DFT results

According to r2SCAN, Ti4Ru2Fe4Ir2Zn3Ga (Fmm2) (remark: doubtful) has a first-shell Fe bond distance (max.) of 2.653 Å. At the r2SCAN level, Nb8Fe (Fmmm) shows a first-shell Fe bond distance (max.) of 2.769 Å. According to PBEsol, Fe5Co2Ni (Cmm2) (+2% uniaxial strain along [100]) has a first-shell Fe bond distance (max.) of 2.444 Å and a mean strain normal to the load axis of -0.883 %. According to r²SCAN+rVV10, C9Fe3O9Te2 (P-1) (at 0.5 GPa) has a first-shell Fe bond distance (max.) of 1.781 Å and a volume strain ε_V of -3.722 %. According to PBEsol, Fe2CoB2 (Immm) (at 5 GPa) has a first-shell Fe bond distance (max.) of 2.711 Å and a volume strain ε_V of -1.774 %. At the PBEsol level, MnFe3Co2Ni2 (Amm2) (at 20 GPa) shows a first-shell Fe bond distance (max.) of 2.425 Å and a volume strain ε_V of -7.736 %. At the HSE06 level, β-FeSi2 (at 6 GPa) shows a first-shell Fe bond distance (max.) of 2.389 Å and a volume strain ε_V of -2.731 %. At the PBEsol level, Fe6CoNi5 (P2/m) (at 3 GPa) shows a first-shell Fe bond distance (max.) of 2.481 Å and a volume strain ε_V of -1.466 %. According to r²SCAN+D3(BJ), C4H16Cl4FeN2 (P21/c) (at 1.5 GPa) has a first-shell Fe bond distance (max.) of 2.311 Å and a volume strain ε_V of -9.917 %. At the PBEsol level, Fe2Pd3Ni3 (Pm) (-0.75% biaxial strain in the (001) plane) shows a first-shell Fe bond distance (max.) of 2.626 Å and a lattice strain perpendicular to the (001) planes of 0.551 %. At the r2SCAN level, post-perovskite Fe2O3 (Cmcm) (-0.8% biaxial strain in the (001) plane) shows a first-shell Fe bond distance (max.) of 2.608 Å and a lattice strain perpendicular to the (001) planes of 1.181 %. According to r²SCAN+D3(BJ), C20H16Br4FeS8Se8 (P-1) (-2.4% biaxial strain in the (010) plane) has a first-shell Fe bond distance (max.) of 2.382 Å and a lattice strain perpendicular to the (010) planes of 2.776 %. At the r2SCAN level, MnFe5Pd2 (Pmmm) (-2% biaxial strain in the (001) plane) shows a first-shell Fe bond distance (max.) of 3.358 Å and a lattice strain perpendicular to the (001) planes of 3.667 %. According to PBEsol, CoFe7B4 (Amm2) (at 6 GPa) has a first-shell Fe bond distance (max.) of 2.629 Å and a volume strain ε_V of -2.213 %. At the PBEsol level, AgFe2SbTe4 (Aem2) (+2.4% biaxial strain in the (001) plane) shows a first-shell Fe bond distance (max.) of 2.560 Å and a lattice strain perpendicular to the (001) planes of -3.657 %. According to PBEsol, Ti5MoFe6 (Immm) (+1.2% uniaxial strain along [100]) has a first-shell Fe bond distance (max.) of 2.550 Å and a mean strain normal to the load axis of -0.394 %. According to PBEsol, Fe3Co4Ni5 (Pmm2) (+1% biaxial strain in the (001) plane) has a first-shell Fe bond distance (max.) of 2.489 Å and a lattice strain perpendicular to the (001) planes of -1.189 %. At the r²SCAN+rVV10 level, C5FeS5 (C2/c) (at 4 GPa) shows a first-shell Fe bond distance (max.) of 1.778 Å and a volume strain ε_V of -20.59 %. According to r2SCAN, Fe13Ga3 (Amm2) (at 2.5 GPa) has a first-shell Fe bond distance (max.) of 3.125 Å and a volume strain ε_V of -1.517 %. At the HSE06 level, FeSbTe (P21/c) (+0.75% uniaxial strain along [100]) shows a first-shell Fe bond distance (max.) of 2.608 Å and a mean strain normal to the load axis of -0.143 %. At the PBEsol level, FeCo3B4 (Pm) (-0.75% uniaxial strain along [010]) shows a first-shell Fe bond distance (max.) of 2.114 Å and a mean strain normal to the load axis of 0.269 %. According to PBEsol, Fe3Ni (Immm) (at 4 GPa) has a first-shell Fe bond distance (max.) of 2.868 Å and a volume strain ε_V of -1.944 %. At the r2SCAN level, orthorhombic FeB4 (+3% uniaxial strain along [010]) shows a first-shell Fe bond distance (max.) of 2.216 Å and a mean strain normal to the load axis of -0.758 %. According to PBEsol, FeCoPtNi (Pmmm) (+0.5% uniaxial strain along [010]) has a first-shell Fe bond distance (max.) of 2.583 Å and a mean strain normal to the load axis of -0.185 %.